{"formula": "C16H4F10N4", "sg": "P-1, No. 2", "case": "under 4 GPa", "xc": "r2SCAN+rVV10", "electron effective mass m* [mₑ]": 2.10}